{"compound": "amorphous InGaZnO4 of low density (4.75 g/cm³)", "system": "Ga atom (bonded to 4 O at 1.81 to 1.91 Å) (the lower in coupling of 2 such), defect-free, quenched sample 2", "method": "LAK on r²SCAN geometries", "remark": "such values missed their lab check; a learned potential made the glass", "C_Q(⁷¹Ga) [MHz]": -13.7}